First-principles data

the aqueous cleavage of the Si-O bond of Si(OH)-O at a corner of the prism Si6O9, on the edge between its two triangles, whose other corners bear H (a cluster model of SiO2) by HF with H3O⁺, 3 further explicit waters, etchant at 1 mol/L, its parts already together, associative path by ωB97M-V/SMD//B3LYP-D4 (remark: this method missed its lab check) → gas-phase electronic contribution to ΔG‡ at 25 °C 8.6 kJ mol⁻¹, solvation part of ΔG_act (continuum model, T = 25 °C) -6.5 kJ mol⁻¹, zero-point correction to the Gibbs free energy barrier at 25 °C 9.0 kJ mol⁻¹, thermal enthalpy term in the activation free energy at 25 °C -0.5 kJ mol⁻¹, entropic barrier −TΔS‡ at 25 °C 58.7 kJ mol⁻¹
first transition state in the aqueous cleavage of the Si-O bond of Si(NHSiH3)(OSiH3)(OH)-OSiH3 (a cluster model of silicon oxynitride) by F⁻, 3 further explicit waters, etchant at 1 mol/L, associative path; at this point: Si-F forms by B3LYP-D4/C-PCM → Si-O bond distance (bond to the leaving group) 1.648 angstrom, magnitude of the imaginary vibrational frequency 118 cm^-1, forming Si–F bond distance 2.277 angstrom, forming bond–leaving group bond angle 82 °
the reaction CH3C(O)2CHC(CH)O* → CH3C(O)2CHC(C)O* + H* on Ru(10-11) by harmonic transition-state theory on RPBE//rev-vdW-DF2 → base-10 logarithm of the forward reaction rate constant in s⁻¹ at 200 °C 9.5, base-10 logarithm of the forward reaction rate constant in s⁻¹ at 300 °C 10.2, base-10 logarithm of the forward reaction rate constant in s⁻¹ at 400 °C 10.7, log10 of the reverse reaction rate per site in s⁻¹ at unit coverages and 300 °C 4.8
a-InGaZnO (In:Ga:Zn = 4:2:3), Zn atom (bonded to 4 O; to 5 O without the defect; 3.41 Å from the defect) at an O vacancy (charge +2; the missing O was bonded to 2 In and 1 Zn; nearest metals Zn at 2.0 Å, In at 2.4 Å, In at 2.6 Å, In at 3.1 Å and Zn at 3.1 Å) by r2SCAN meta-GGA (remark: such values missed their lab check; a learned potential made the glass) → ⁶⁷Zn quadrupole coupling C_Q (eQV_zz/h) 19.0 MHz, asymmetry parameter of the nuclear quadrupole interaction 0.80
Si–Si bond scission by OH⁻ in water for the silicon model cluster SiH(SiH3)(OH)–SiH3, 3 added explicit waters, c(etchant) = 1 mol/L, along the associative path by DLPNO-CCSD(T)/CBS//B3LYP-D4 plus ωB97M-V/SMD solvation (remark: this method missed its lab check) → G(product complex) − G(separated reactants) at 25 °C -98.7 kJ mol⁻¹
amorphous In-Ga-Zn oxide (In:Ga:Zn = 2:2:1), O atom (bonded to 1 In and 2 Ga at 1.86 to 2.16 Å), defect-free, quenched sample 4 by r2SCAN meta-GGA (remark: such values missed their lab check; a learned potential made the glass) → ¹⁷O quadrupolar coupling constant C_Q 4.92 MHz, asymmetry parameter of the nuclear quadrupole interaction 0.79
loss of one H atom from adsorbed CH3CH2CH2 to the Mo(111) surface, leaving CH3CHCH2* and H* by harmonic transition-state theory on RPBE//rev-vdW-DF2 → base-10 logarithm of the forward reaction rate constant in s⁻¹ at 200 °C 9.3, base-10 logarithm of the forward reaction rate constant in s⁻¹ at 300 °C 10.0, base-10 logarithm of the forward reaction rate constant in s⁻¹ at 400 °C 10.4, log10 of the reverse reaction rate per site in s⁻¹ at unit coverages and 300 °C 7.7
amorphous In-Ga mixed oxide with a molar In-to-Ga ratio of 1:2, O atom (bonded to 3 Ga; 2.42 Å from the defect) at an O vacancy (charge +2; the missing O was bonded to 4 Ga; nearest metals Ga at 2.1 Å, Ga at 2.1 Å, Ga at 2.1 Å, Ga at 2.2 Å and Ga at 3.3 Å) by r2SCAN meta-GGA (remark: not checked against measurements; a learned potential made the glass; without the cell's charged background, about 0.2 eV higher per unit of positive charge; with the core hole its sign may differ) → initial-state O 1s core-level binding energy shift relative to the O average in the defect-free film -0.21 eV, initial-state oxygen 1s core-electron binding energy minus that of the same atom without the defect 0.43 eV
a-InGaZnO (In:Ga:Zn = 1:2:1), H atom (neighbours Ga at 1.61 Å (which has 3 O), In at 1.92 Å (4 O); nearest O at 2.56 and 2.60 Å) at an O vacancy holding one H (charge +1; as H on metal; the missing O was bonded to 1 In, 2 Ga and 1 Zn; nearest metals Ga at 1.8 Å, Ga at 2.1 Å, In at 2.2 Å, Zn at 2.4 Å and Zn at 3.6 Å) by LAK on r²SCAN geometries (remark: such values missed their lab check, which had only other elements; a learned potential made the glass) → nuclear quadrupole coupling constant C_Q of ²H 0.081 MHz, asymmetry parameter of the nuclear quadrupole interaction 0.30
O interstitial in a TiN(001)/amorphous Al2O3/TiN(001) stack, 2.0 Å from the outermost atomic plane of the electrode at interface 2, 8.6×10¹³ cm⁻² by r2SCAN meta-GGA (remark: one site in one model; includes a wider rearrangement of the stack; only its sign was checked against measurements) → ΔΦe, positive for increasing effective work function 0.08 eV
porous organosilica glass (SiCOH) with Me/Si = 2/3 (simulation cell: Si27C18O45H54), reaction Si-CH3 + HCl → Si-Cl + CH4 of one molecule with one Si-CH3 bond, averaged over 3 representative bonds by PBE0-D3(BJ) on r²SCAN+rVV10 geometries (remark: the same calculation in r2SCAN+rVV10 missed its lab check on reaction energies; the glass is a bond-switching model) → E(reacted glass) + E(gas-phase by-product) − E(pristine glass) − E(gas-phase reactant) -0.97 eV
bulk NiCl2 (R-3m), etch reaction NiCl2(s) + CH3OH(g) → NiCl(OCH3)(g) + HCl(g) by RPBE//r²SCAN+rVV10 (remark: only r2SCAN+rVV10 has a lab check's verdict) → overall reaction energy per atom removed 1.40 eV
freestanding (011)-oriented Hf0.5Zr0.5O2 thin film 8 cation layers thick, cut from the ferroelectric orthorhombic Pca2_1 phase, 1 F⁻ added at the positive polar surface and 1 F replacing O at the negative one per 75 Å², 1×2 in-plane supercell, polar c axis, Hf planes alternating with Zr planes by r²SCAN+rVV10 (remark: not checked against measurements) → cation layer 7–8 spacing (numbering from the +P face) 1.540 angstrom
Si(001)-(2×1):H surface with SB steps of the rebonded type, bare only at the reaction site, reaction GeH3CH3(g) → GeH2CH3* + H* (dissociative adsorption) at two neighbouring rebonded atoms at a step's foot (bare Si and bare Si), in-plane supercell area 4.73 nm² by RPBE//r²SCAN+rVV10 (remark: not checked against measurements) → E_ads before reaction (negative = bound) 0.08 eV, reaction energy ΔE, separated reactants → product -2.16 eV
amorphous Si3N4 with 4.3 NH2 and 4.3 NH per nm², AsH3 adsorbed, 1.16 nm² cell, gas at 10 Pa by transition-state theory on ωB97M-V//r²SCAN+rVV10 (remark: not checked against measurements; one patch of a glass that a learned potential made; the slab has a lower form) → log10(θ) at adsorption-desorption equilibrium for the intact molecule, 250 °C, reactions ignored -7.6
Ge–O bond cleavage in GeCl2(OH)-OGeH3 (a cluster model of GeO2) by F⁻ in aqueous solution, 3 added explicit waters, c(etchant) = 1 mol/L, along the associative path by ωB97M-V/SMD//B3LYP-D4 (remark: this method missed its lab check) → Gibbs free energy of the reactant complex relative to the separated reactants at 25 °C 18.4 kJ mol⁻¹, relative Gibbs energy of TS1 (Ge-F formation, 25 °C, separated reactants taken as zero) 25.4 kJ mol⁻¹, free energy of intermediate 1 (adduct) at 25 °C with respect to the separated reactants -8.3 kJ mol⁻¹, ΔG(separated reactants → transition state 2) for forming the Ge–O bond at 25 °C 8.4 kJ mol⁻¹, ΔG of the second intermediate vs. separated reactants (adduct, 25 °C) 2.1 kJ mol⁻¹, ΔG(TS3, 3 H transfers) vs. separated reactants at 25 °C 31.6 kJ mol⁻¹
hydrogenated amorphous silicon carbonitride (a-SiCN:H, 39 at.% H, Si36N22C28H54 cell), reaction Si-C + H2 → Si-H + H-C of one molecule with one Si-C bond, attack on Si bonded to 2 N and 2 C, cleaving one 1.92 Å bond to C that carries 1 H and 3 Si, at 93°, 102° and 146° to that bond, site chosen for low TS energy by rev-vdW-DF2 on r²SCAN+rVV10 geometries (remark: the same calculation in r2SCAN+rVV10 missed its lab check on reaction energies; the glass is a bond-switching model) → overall reaction energy from the free gas molecule and guest-free glass to the product (negative if downhill) -0.15 eV
amorphous HfO2 surface bearing 6.7 OH groups per nm², (cyclopentadienyl)tris(dimethylamido)hafnium adsorbed on a full inhibitor layer of trimethoxy(propyl)silane (bound by Si(nPr)(OMe)3 + H* → SiC5H13O2* + CH4O; 2.5 per nm²), in-plane cell area 1.19 nm² by r²SCAN+rVV10 (remark: one patch of a glass that a learned potential made) → closest-contact distance r_min from adsorbate H to inhibitor H 2.12 angstrom, h(Hf) of the precursor above the uppermost heavy atom of the unperturbed layer 2.3 angstrom, total Bader charge of the adsorbed molecule 0.00 e
an O vacancy in amorphous In-Ga-Zn oxide (In:Ga:Zn = 1:3:6), 154-atom sample no. 7 by DD-PBE0 + transition-state theory with r²SCAN prefactors (remark: a learned potential made the glass; not checked against measurements) → defect diffusivity at 100 °C in charge state +2, as log10(D in cm²/s) -27.7, defect diffusivity at 200 °C in charge state +2, as log10(D in cm²/s) -22.4, defect diffusivity at 300 °C in charge state +2, as log10(D in cm²/s) -18.9, defect diffusivity at 400 °C in charge state +2, as log10(D in cm²/s) -16.4
amorphous In-Ga-Zn oxide (In:Ga:Zn = 2:3:1), O atom (neighbours In at 2.12 Å (which has 5 O), In at 2.22 Å (5 O), In at 2.24 Å (6 O), In at 2.36 Å (4 O); 3.19 Å from the defect) at an O vacancy (charge +1; the missing O was bonded to 1 In and 2 Ga; nearest metals Ga at 1.8 Å, In at 1.9 Å, Ga at 2.8 Å, Ga at 3.2 Å and Ga at 3.6 Å) by r2SCAN meta-GGA (remark: a learned potential made the glass; this form is never the stable one in HSE06) → s contribution to the local spin moment in the PAW sphere 0.005 electrons, p-electron spin moment of the atom within its PAW sphere 0.060 electrons
amorphous TiO2, reaction Ti-O + HF → Ti-F + H-O of one molecule with one Ti-O bond, at one 1.79 Å bond picked for a low product, with the attacked Ti bonded to 5 O, and the leaving O to 2 Ti at an angle of 138° to the bond by r²SCAN on r²SCAN+rVV10 geometries (remark: barely checked against measurements; a learned potential made the glass; other bonds change too; probably about 0.2 eV too low, to judge by coupled cluster on molecules; the search is unsure in glasses with a metal; the attacked bond doesn't fully break) → E(TS) − E(free molecule) − E(empty glass) 0.44 eV, barrier height from the molecule's lowest-energy configuration adjacent to the bond 0.61 eV
clean GaN(000-1)-2×2 with Ga adatoms, reaction Al(CH3)3(g) → Al(CH3)2* + CH3* (dissociative adsorption; Al(CH3)2 goes to the N rest atom and CH3 to the Ga adatom) at an adatom and the nearest rest atom (bare Ga and bare N), 1.05 nm² cell by ωB97M-V//r²SCAN+rVV10 (remark: r2SCAN+rVV10 missed its lab check on barriers; a barrierless path may exist) → transition-state energy relative to the adsorbed state 0.01 eV, ΔETS with reactants at infinite separation as reference -3.08 eV, ΔE‡_rev 1.18 eV
reaction MnOBr(g) → MnBr(g) + O(g) by PBE0-D3(BJ)//ωB97X-D3(BJ) (remark: not checked against measurements) → ΔE_diss(0 K) 3.92 eV
TiAl3 (I4/mmm), O trapped at a vacancy of Ti, O next to 3 Al and 1 Ti by r2SCAN meta-GGA → Bader charge on O -1.78 e, QTAIM atomic basin volume of O 13.6 Å3